Computed values

| formula | space group | theory | calculated band gap [eV] | observed |
|---|---|---|---|---|
| Sr3Sc2TeO9 | P-3m1 | HSE | 5.08 | - |
| RbK2Ni2F7 | No. 139 | HSE | 6.28 | - |
| Rb3P6N11 | No. 213 | HSE | 5.32 | - |
| Na2BaTi2Si4O14 | No. 46 | r²SCAN | 3.93 | - |
| MgNi2O3 | No. 164 | HSE | 5.01 | - |
| RbRu(SO4)2 | No. 12 | HSE | 2.41 | - |
| Cs2Cu3ZnF12 | R-3m | HSE | 0.00 | - |
| Ti2Rh5P | Pbam | HSE | 0.00 | - |
| V2O3(SeO3)2 | P21/c | HSE | 3.21 | - |
| strontium hexaferrite (SrFe12O19) | - | HSE | 2.65 | smallest direct gap = 1.7 eV |
| Mn4CoPt15 | No. 123 | r²SCAN | 0.00 | - |
| NaHf2(AsO4)3 | R-3c | HSE | 6.20 | - |
| VCoB | No. 63 | r²SCAN | 0.00 | - |
| Ba2SrGa2Si2 | Immm | r²SCAN | 0.00 | - |
| Ca2LuRuO6 | No. 14 | HSE | 2.45 | - |
| SrMnPoO6 | P312 | HSE | 3.10 | - |